Simulation summary

formula; system; theory; remark; result
bare Ru(0001); C atom (bonded to 3 H and S) of intact adsorbed MeSH, coverage 0.99 per nm²; RPBE ΔSCF on r²SCAN+rVV10 geometries; "not checked against measurements; at best metastable, as a reacted form is lower"; core-level C 1s binding-energy shift (relative to C bonded to 3 H and S in gaseous MeSH, after adding the adsorbate-free surface's work function) -1.74 eV
bare Mo(110); "C atom (in CH3; bonded to 3 H, and to 3 Mo of the surface; one of 3 alike) of the adsorbed product of the step AlMe* → Al* + Me* (earlier: AlMe3 monomer dissociates at its bond to Me, then the fragment gives Me to the face), coverage 0.89 per nm²"; PBEsol ΔSCF on r²SCAN+rVV10 geometries; "not checked against measurements; the product may have lower forms"; C 1s core-level shift with respect to C bound to 3 H and Al in gaseous TMA, after addition of the adsorbate-free surface work function -0.45 eV